Computed values

Crystal  Symmetry  System  Method  Remark  Result
MgGa3  No. 221  cell parameters taken from LuGa3  rev-vdW-DF2  -  elastic constant C44 12.25 GPa; Poisson's ratio (Hill average) 0.390; longitudinal speed of sound in a polycrystal 3.554 km/s; transverse speed of sound in a polycrystal 1.508 km/s; elastic Debye temperature 192.7 K
ordered Mg0.25Zn0.75S0.25Se0.75  No. 6  (001) plane strained biaxially by +2%, remaining dimensions unchanged  PBE0@PBE  -  theoretical band gap 3.20 eV
ferroelectric orthorhombic zirconia  -  -  PBEsol  -  hole mass (harmonic mean over directions) 1.944 m_e
Ga2BP3  No. 44  biaxial ε∥ = -1.5%, (001) plane  PBEsol  -  mean electron effective mass 0.29 m_e
α-aluminum arsenate  -  cell parameters taken from AlPO4  HSE06@PBE  -  theoretical band gap 5.90 eV
MgGa2N2F2  No. 216  -  SevenNet-0 (machine-learned potential)  without LO-TO splitting  highest zone-center phonon frequency 590 cm-1
Hf2ZrVO8  No. 12  -  PBEsol  -  largest spin moment on one atom 1.054 μB
La5YO9  Cm  -3.6% biaxial strain in the (010) plane, other dimensions held  PBEsol  -  mean distance to the nearest neighbour 2.305 Å; shortest distance from O to its first shell of neighbours 2.182 Å; longest distance from O to its first shell of neighbours 3.084 Å
NbV2O6  No. 164  cell parameters taken from NbZr2O6  PBE  doubtful: the average over energy may be far from the value at the Fermi level itself, and can even change the other way  density of states within about 0.2 eV of the Fermi level 0.613 states/eV per atom
AgYS2  R-3m  on the lattice of NaYS2  HSE06@PBE  -  theoretical band gap 3.00 eV
TiNbCo4Al2  No. 25  uniaxial strain ε = +1% along [001]  RPBE  -  theoretical band gap 0.00 eV
ordered Si2.5Ge0.5P4  No. 6  -  PET-MAD-S 1.6 (machine-learned potential)  without LO-TO splitting  highest zone-center phonon frequency 545 cm-1
cubic aluminum phosphide  -  biaxial ε∥ = +1.2%, (110) plane  PET-MAD-S 1.6 (machine-learned potential)  -  lowest optical phonon at the zone centre (negative if imaginary) 421.5 cm⁻¹
Pd3In2CuSn2  No. 25  cell parameters taken from Pd3Ag2CuSn2  r2SCAN  -  density of states within about 0.2 eV of the Fermi level 0.257 states/eV per atom
Sr2HfNbO6  No. 123  -  revTPSS  -  density of states within about 0.2 eV of the Fermi level 0.272 states/eV per atom
SiWO5  Pm  +1% biaxial strain in the (001) plane  rev-vdW-DF2  doubtful  hole mass (harmonic mean over directions) 3.653 m_e
ordered CGe0.5Si0.5  No. 160  -  PBEsol  -  theoretical band gap 1.32 eV
BaCa2PAs  No. 99  (100) plane strained biaxially by +1.6%, remaining dimensions unchanged  r2SCAN  -  theoretical band gap 1.96 eV
Al2NP  No. 160  -  vdW-DF-cx  without LO-TO splitting  highest zone-center phonon frequency 631 cm-1
MnP-type ZrTe  Pnma  +1% uniaxial strain along [100]  TPSS  -  density of states within about 0.2 eV of the Fermi level 0.390 states/eV per atom
antimony telluride (Sb2Te3)  -  2D form  PBE+D4  -  lowest optical phonon at the zone centre (negative if imaginary) 48.41 cm⁻¹
ZrTaMoSi6  No. 3  -  PBE  -  density of states within about 0.2 eV of the Fermi level 0.309 states/eV per atom
Fe2Co4InSi  No. 166  biaxial ε∥ = +2%, (0001) plane  PBE  doubtful  density of states within about 0.2 eV of the Fermi level 0.389 states/eV per atom; spin polarisation near the Fermi level -3.39 %
PtNi3  P2/m  -  PBE  -  formation energy 0.05 eV/atom
Pt6GeTa  No. 123  at 1.5 GPa  r2SCAN  -  density of states within about 0.2 eV of the Fermi level 0.516 states/eV per atom
PdNiSi2  No. 26  uniaxial strain ε = -2.4% along [100]  PBEsol  -  longest distance from Si to its first shell of neighbours 2.682 Å; mean transverse strain 1.022 %
CsP4F13  No. 82  uniaxially strained by -2.25% along [001], zero transverse strain  PBE  -  theoretical band gap 4.68 eV
AuAlF4  Cmmm  -  HSE06@PBE  -  theoretical smallest direct gap 2.392 eV
ordered Ba0.5Sr0.5HfO3  No. 44  at 5 GPa  r2SCAN  -  volume 13.8 Å³/atom
LiTiPd2  No. 225  -  PBEsol  -  formation energy -0.51 eV/atom
Fe3Pd  R-3m  on the lattice of Fe3Co  LDA  -  mean distance to the nearest neighbour 2.387 Å; mean distance from the Pd site to its 8 nearest neighbours 2.389 Å
ordered In0.5Ga0.5As0.5Sb0.5  No. 25  biaxial ε∥ = -1.5%, (001) plane  PET-MAD-S 1.6 (machine-learned potential)  -  energy relative to the unstrained cell 3.124 meV/atom; mean in-plane stress, positive in tension -1.183 GPa